Computed values

r²SCAN predicts that Sc2Au2Al (P4/mbm) has a Sc 3d electron count per atom (filled states) of 1.9, a Sc 3d-band center vs. EF (occupied states) of -2.36 eV, an Au 5d electron count per atom (filled states) of 9.5, an Au 5d-band center vs. EF (occupied states) of -5.46 eV, an Al 3p electron count per atom (filled states) of 2.6 and an Al 3p-band center vs. EF (occupied states) of -2.61 eV.
r²SCAN gives V5S8 (C2/m) a V 3d electron count per atom (filled states) of 3.7, a centre of gravity of the occupied V 3d states with respect to the top of the valence band of -2.47 eV, a S 3p electron count per atom (filled states) of 4.6 and a centre of gravity of the occupied S 3p states with respect to the top of the valence band of -3.66 eV.